DFT results

crystal, case, theory, "calculated direct gap Eg,dir [eV]"
CsRbI2, "(11-20) film, about 11 Å thick ({110} on the underlying cubic axes), with Tl for the outermost Rb", HSE06, 4.341